First-principles data

M06-SX run on MgAg2ZrSe4 in I-4, No. 82, +2.4% biaxial strain parallel to (001) finished: electron band mass = 0.66 m_0
LAK run on Ba5SrTi4O14 in Amm2, No. 38, at 1.5 GPa finished: electron band mass = 0.71 m_0
GGA-PBEsol run on BeHg3S4 in I-42m, No. 121 finished: electron band mass = 0.07 m_0
GGA-PBEsol run on ordered Zr0.5Ti0.5O2 in P2/c, No. 13, -3% biaxial (010) strain at constant perpendicular cell length finished: electron band mass = 1.72 m_0
GGA-PBEsol run on Al5PAs2Sb2 in I-4m2, No. 119, lattice fixed to that of Ga5PAs2Sb2 finished: electron band mass = 0.19 m_0
rVV10 run on PbH3Br in Cmc21, at 5 GPa finished: electron band mass = 0.24 m_0
M06-SX run on Ac2SeTeCl2 in P-3m1 finished: electron band mass = 0.30 m_0
mTASK run on ordered W0.75Mo0.25O3 in I4mm, No. 107, at 12 GPa (remark: doubtful) finished: electron band mass = 0.27 m_0
GGA-PBEsol run on potassium oxopentachloromolybdate(V) in I4mm, No. 107, -2% [100] uniaxial strain (remark: doubtful) finished: electron band mass = 1.52 m_0
r2SCAN meta-GGA run on BaCr2O4 in Imma, No. 74 (remark: not the ground state; doubtful) finished: electron band mass = 2.98 m_0
DFT-LDA run on InAl4BAs6 in Cm (remark: doubtful: the gap is so narrow that the bands may be inverted) finished: electron band mass = 0.14 m_0
HISS run on C18H12N2O2 in P-1, No. 2 finished: electron band mass = 3.84 m_0
GLLB-SC run on 4H-ZnS in P63mc, +5.4% shear strain between [0001] and [1-100] finished: electron band mass = 0.20 m_0 [experiment: unstrained ZnS (phase not stated): electron mass = 0.28 m_e (300 K)]
HSE06 hybrid DFT run on Cs2AuBi in Cmcm, No. 63, -1.5% biaxial strain parallel to (100) finished: electron band mass = 0.22 m_0
r2SCAN meta-GGA run on TiSi2O6 in C222, No. 21 (remark: doubtful) finished: electron band mass = 3.61 m_0
r2SCAN meta-GGA run on MgIn2Se2Te2 in C2, No. 5 finished: electron band mass = 0.19 m_0